A (010) slab of YGe₂NbO₆ (space group Amm2, #38) (thickness t = 12.4 Å) was studied in DFT (LDA), where its electron affinity (EA) equals 3.52 eV. Within PET-MAD-S 1.6 (machine-learned potential), the (100) surface of LaCN2F (space group Cmcm) (7.7 Å film) is found to have a specific surface energy of 0.65 J/m^2. PdCu2In (space group P4/mmm) was studied in DFT-r2SCAN, where its DOS within ~0.4 eV of EF equals 0.348 states/eV per atom. A neutral vacancy on the magnesium sublattice (VMg) in MgSc₃N (space group Pm-3m, #221) (35-site supercell, all Δμ = 0 relative to the elemental phases) was studied in DFT-HSE06 (remark: doubtful: it includes the strain energy of another functional's geometry), where its energy of formation equals 2.71 eV. A (11-20) slab of Ag₃Al (space group P-6m2, #187) (thickness t = 5.8 Å) was studied in DFT-r2SCAN, where its electron work function equals 4.09 eV. Within r²SCAN-L, antimony substituting for tellurium (SbTe) (site 1 of 2) in SnTe₂ (space group P6₃mc, #186) (1 of 16 replaced) (remark: doubtful: it includes the strain energy of another functional's geometry) is found to have a substitution energy E_sub of 0.11 eV. Within DFT-PBEsol, a (010) slab of LaYO₄ (space group Cm, #8) (thickness t = 5.9 Å) is found to have an electron affinity (EA) of 1.34 eV. A neutral vacancy on the aluminum sublattice (VAl) in Fr₂AlSb₂ (space group C2/c, #15) (30-site supercell, all Δμ = 0 relative to the elemental phases) was studied in DFT-PBEsol (remark: doubtful: it relaxed to a cell whose proportions differ from the given one's by over 8%), where its energy of formation equals 0.55 eV. Mg₃Y₄Ru₂ (space group P2/m, #10) was studied in SevenNet-0 (machine-learned potential), where its B0 equals 53 GPa. Within DFT-r2SCAN, a neutral vacancy on the nitrogen sublattice (VN) (site 5 of 8) in ScAlN₂ (space group Pm, #6) (32-site supercell, all Δμ = 0 relative to the elemental phases) is found to have an energy of formation of 5.75 eV. Within MACE-MPA-0+D3(BJ) (machine-learned potential), Hf₄S₇Se (space group Cm, #8) is found to have a Voigt–Reuss–Hill shear modulus of 25.55 GPa, a polycrystalline Young's modulus (Hill) of 64.01 GPa and a νH of 0.253. RbK₂Nb₃O₉ (space group P3m1, #156) was studied in DFT-r2SCAN, where its energy relative to the composition-weighted average of KNbO₃ and RbNbO₃ in their R3m forms equals 2.344 meV atom⁻¹. Within SG4, a (100) slab of Rb₂AgBiCl₆ (space group I4/m, #87) (thickness t = 7.3 Å) is found to have an electron affinity (EA) of 3.25 eV. A film with its surfaces parallel to the (101) planes of NiCuIn₄ (t_film ≈ 7 Å, surface ∥ parent {111}_cubic, outermost In → Al) was studied in DFT-PBEsol, where its DOS within ~0.2 eV of EF equals 0.330 states/eV per atom. Within MACE-MPA-0 (machine-learned potential), Sc₄Cu₅Ag (space group Amm2, #38) is found to have a cell volume per atom of 16.7 A^3/atom. The (110) surface of La2IrPd (space group P4/mmm) (10.1 Å film) was studied in DFT-r2SCAN, where its specific surface energy equals 0.75 J/m^2.